Computed values

| crystal | symmetry | system | theory | remark | result |
|---|---|---|---|---|---|
| cubic double perovskite Sr₂ZnWO₆ | - | pressure: 8 GPa | HSE06@PBE | - | calculated min. direct gap 4.960 eV |
| Pb₂CdSeTe₂ | I4mm | biaxially strained by +3% in the (001) plane, cell otherwise fixed | PW91 | doubtful | electronic DOS in a window of about ±0.2 eV centered on the Fermi energy 0.048 states/eV per atom |